formula; space group; theory; result
Hf3Se4; P63/m, no. 176; DFT (r2SCAN); "CIE L* 57; a* coordinate in CIELAB color space 7; CIELAB yellow-blue coordinate b* -2; CIELAB chroma C* 8"
N2H8MoO4; C2/m, no. 12; r2SCAN with spin–orbit coupling; "valence-band spin-splitting energy 0.00 meV; spin-splitting parameter α of the valence band 0.00 eV Å; conduction-band spin splitting 0.00 meV; conduction-band spin-splitting coefficient α 0.00 eV Å"
CoLu2BaO5; Pnma, no. 62; r2SCAN+U; "avg. Bader vol. (Ba) 22.2 Å^3; avg. Bader vol. (Lu) 11.6 Å^3; avg. Bader vol. (Co) 9.5 Å^3; avg. Bader vol. (O) 12.9 Å^3"
Al3Rh4Hf; R-3m, no. 166; DFT (r2SCAN); resistivity × MFP, worst axis 23.8 ×10⁻¹⁶ Ω m²
EuK4P2S8; Ibam, no. 72; r2SCAN+rVV10; "energy above the hull (EAH) 0.0 meV/atom; atomization energy per atom 3.79 eV/atom; mass density 2.74 g cm⁻³"
Nb2PbF11; Ibam, no. 72; DFT (r2SCAN); density of states at the Fermi level with spin-orbit coupling 0.10 per eV per atom
In4Ca; Imma, no. 74; DFT (r2SCAN); "real dielectric function ε_1(633 nm) -28; imaginary permittivity ε″ at 633 nm 17"
Ca6Pd2O; P21/c; DFT (r2SCAN); resistivity × MFP, worst axis 55.1 ×10⁻¹⁶ Ω m²